Calculated properties

InCl₃ (P6₃/mmc, No. 194) | rev-vdW-DF2 | V/N: 30 Å^3/atom
Ge₅Te₂ (P-4m2, No. 115) | r2SCAN+rVV10 | V/N: 27 Å^3/atom